First-principles data

crystal	space group	functional	result
YbPd2Si	Pnma	DFT (r2SCAN)	magnetization 0.060 T; spin polarization of the density of states at the Fermi level -73 %
tetragonal Y₂Ni₂Pt₅Ga	P4/mbm	DFT (r2SCAN)	magnetization 0.045 T; spin polarization of the density of states at the Fermi level -22 %
Sc6PdSi2	P-62m	DFT (r2SCAN)	magnetization 0.20 T; spin polarization of the density of states at the Fermi level 77 %
orthorhombic NbRuRhAu	Pmmm	DFT (r2SCAN)	magnetization 0.065 T; spin polarization of the density of states at the Fermi level -5 %
tetragonal Y₅Ni₂Ga	I4/mcm	DFT (r2SCAN)	magnetization 0.023 T; spin polarization of the density of states at the Fermi level 6 %
monoclinic NaPuO(AsO₄)	C2/c	DFT (r2SCAN)	magnetization 0.38 T
cubic KNpF₆	Fm-3m	DFT (r2SCAN)	magnetization 0.11 T
monoclinic Rb₂Sc₂PaTe₆	C2/m	r2SCAN+rVV10	magnetization 0.028 T
orthorhombic Y₆AuTe₂	Pnma	r2SCAN+rVV10	magnetization 0.030 T; spin polarization of the density of states at the Fermi level -14 %
Mn2InGaO6	R3	r2SCAN+U	magnetization 0.87 T
orthorhombic Th₃VN₆	Cmc2₁	DFT (r2SCAN)	magnetization 0.074 T; spin polarization of the density of states at the Fermi level -83 %
FeRuIrSi	F-43m	DFT (r2SCAN)	magnetization 1.03 T; spin polarization of the density of states at the Fermi level -70 %
NiIBr4	C2/c	r2SCAN+U+rVV10	magnetization 0.063 T; spin polarization of the density of states at the Fermi level 91 %
V2OF7	Cm	r2SCAN+U+rVV10	magnetization 0.083 T
CsAgNpS3	Cmcm	r2SCAN+rVV10	magnetization 0.22 T
trigonal NaTlPaCl₆	P-31c	r2SCAN+rVV10	magnetization 0.041 T
rhombohedral Ba₆Ga₅O	R-3c	DFT (r2SCAN)	magnetization 0.029 T; spin polarization of the density of states at the Fermi level -12 %
cubic K₂NpSbO₆	Fm-3m	DFT (r2SCAN)	magnetization 0.17 T
rhombohedral Ti₃Fe₈Al	R3m	DFT (r2SCAN)	magnetization 1.05 T; spin polarization of the density of states at the Fermi level -2 %
orthorhombic MnCuSb₂	Amm2	DFT (r2SCAN)	magnetization 0.55 T; spin polarization of the density of states at the Fermi level -2 %
monoclinic SrRhCu	C2/m	DFT (r2SCAN)	magnetization 0.015 T; spin polarization of the density of states at the Fermi level -4 %
monoclinic BaSc(AsO₄)₂	C2/m	DFT (r2SCAN)	magnetization 0.062 T; spin polarization of the density of states at the Fermi level -100 %
monoclinic NaCrO(PO₄)	C2/c	r2SCAN+U	magnetization 0.27 T; spin polarization of the density of states at the Fermi level 100 %
orthorhombic Ba₇AsS₅	Cmcm	r2SCAN+rVV10	magnetization 0.024 T; spin polarization of the density of states at the Fermi level 45 %
orthorhombic Zr₄Cu₃Ga	Pmm2	DFT (r2SCAN)	magnetization 0.035 T; spin polarization of the density of states at the Fermi level 1 %
monoclinic C₁₈H₁₂CuN₂O₂	P2₁/c	r2SCAN+rVV10	magnetization 0.036 T
tetragonal CaMnCoP₂	I-4m2	DFT (r2SCAN)	magnetization 0.27 T; spin polarization of the density of states at the Fermi level 26 %
monoclinic CeInSn₂Br₈	P2/m	r2SCAN+U	magnetization 0.026 T
Na4Pu3HfS8	R-3m	DFT (r2SCAN)	magnetization 0.51 T; spin polarization of the density of states at the Fermi level 100 %
K2Cu(SeO4)2·6H2O	P21/c	DFT (r2SCAN)	magnetization 0.034 T
GdFe2B2	I4/mmm	DFT (r2SCAN)	magnetization 0.80 T; spin polarization of the density of states at the Fermi level 28 %
cubic PuNi₄Au	F-43m	DFT (r2SCAN)	magnetization 0.45 T; spin polarization of the density of states at the Fermi level 64 %